DFT results

HSEsol+SOC run on Sr4Sb2N, (100) film, about 10 Å thick (on the ordered crystal's own axes), with Bi for the outermost Sb finished: E_vac − EF = 3.50 eV
OFR2 run on Hf3Pt2PdZnIn2 (Amm2), (010) surface, 19.3 Å film finished: E_vac − EF = 4.27 eV
r2SCAN run on Ta8Pd, (100) film, about 10 Å thick, with Ti for the outermost Ta (remark: doubtful) finished: E_vac − EF = 3.36 eV
r2SCAN run on tetragonal NbRu3Ge2(110) surface (#123), thickness t = 6.3 Å finished: E_vac − EF = 4.54 eV
HSE06 run on hexagonal Pd2Bi(10-10) surface (#189), thickness t = 13.3 Å finished: E_vac − EF = 4.40 eV
r2SCAN run on trigonal NiAgCu4(11-20) surface (#164), thickness t = 7.8 Å finished: E_vac − EF = 4.31 eV
BEEF-vdW run on orthorhombic Ge2Te2S(100) surface (#36), thickness t = 7.7 Å finished: E_vac − EF = 5.25 eV
PBEsol run on UOS (P4/nmm), (100) surface, 9.4 Å film (remark: doubtful) finished: E_vac − EF = 4.36 eV
PBEsol+SOC run on Ta2Rh2In, thin (001)-oriented layer, thickness ≈ 8 Å, indices referred to the ordered cell, Mo substituted for the outermost Ta finished: E_vac − EF = 4.33 eV
TM run on trigonal MgLaNi2Ga2(11-20) surface (#164), thickness t = 8.4 Å finished: E_vac − EF = 3.83 eV
PBEsol run on monoclinic CoTe2(100) surface (#12), thickness t = 9.6 Å finished: E_vac − EF = 4.79 eV
PBEsol run on DyFe4Si2 (P42/mnm), (100) surface, 3.5 Å film finished: E_vac − EF = 4.44 eV